DFT results

Task: estimate the r2SCAN meta-GGA result for the Ti-Ru-Ga compound TiRu4Ga3 (space group I4/mmm, No. 139).
Answer: gallium 4p occupation number per atom 2.1 and normalized first moment of the occupied Ga 4p projected density of states about E_F -3.67 eV

Q: What does r²SCAN+rVV10 give for CsNaTlAs (cesium sodium thallium arsenide) (space group Imm2, No. 44)?
A: The formation enthalpy is -0.38 eV per atom.

Q: What does r2SCAN meta-GGA give for Ni5Zn2Ge (nickel zinc germanide) (space group I4/mmm, No. 139)?
A: The reflectivity (450 nm) is 48 %, the reflectivity (550 nm) is 57 %, the reflectivity (633 nm) is 63 % and the reflectivity (650 nm) is 64 %.

Task: estimate the r²SCAN shifted to the HSE06 gap result for Zn2Ge2AsP3 (space group C2, No. 5).
Answer: refractive index at 589 nm for light polarized nearly perpendicular to the ab plane 3.79, refractive index n_b at 589 nm 3.81 and index of refraction at 3° to the a-axis for a wavelength of 589 nm 3.86